GGA-PBEsol run on MgPbGe2N4 (Cm), at 4 GPa finished: calculated VBM–CBM gap = 1.17 eV
r²SCAN run on WMoTe4, free-standing 2D crystal finished: calculated VBM–CBM gap = 0.00 eV